[SevenNet-l3i5 (machine-learned potential)] HfTiCN (P3m1, No. 156): volume = 11.2 Å³/atom
[WC] InAlPAs (Pmm2, No. 25): calculated smallest direct gap = 0.997 eV